Computed values

Within r²SCAN, missing O atom with H added, near the boundary of amorphous HfO2 on amorphous SiO2 (depth in a-HfO2 = 0.3 Å, relative to interface 1) (remark: one site in one model; a lower structure may be missing; the passivant doesn't stay bonded at the defect; includes a wider rearrangement of the stack; not checked against measurements) is found to have a hydrogen binding energy with respect to interstitial H 4.0 Å into amorphous SiO2 (positive = bound), Fermi level at the valence-band maximum of amorphous HfO2 of 0.58 eV.